First-principles data

AlGaO3 (Cm, No. 8), +3% uniaxial strain along [001] by PBEsol => maximum distance from Ga to its first-shell neighbors 2.056 Å, mean transverse normal strain -1.072 %
Si (Pm-3m, No. 221), started as Pm-3m by LAK => near-Fermi-level density of states (DOS, window half-width ≈ 0.4 eV) 0.408 states/eV per atom
AsIn2N (R3m, No. 160), -3% biaxial strain in the (0001) plane by PBE => average volume per atom 21.4 Å^3/atom
Cl2Cu2O4Zn3 (I4/mmm, No. 139) by r2SCAN+D3(BJ) => average volume per atom 11.9 Å^3/atom
MgO (Fm-3m), at 1.5 GPa by TPSS => directional harmonic mean hole mass ⟨1/m_h*⟩⁻¹ 0.876 m_0
NbS7SeW3 (P3m1, No. 156), +2% uniaxial strain along [1-100] by PBE+D3(BJ) => average volume per atom 18.2 Å^3/atom
Pd2SmZn2 (I4/mmm, No. 139) by PBE => enthalpy of formation -0.55 eV/atom
AuCl6GaK2 (Fm-3m, No. 225) by SevenNet-0 (machine-learned potential) => average volume per atom 26.7 Å^3/atom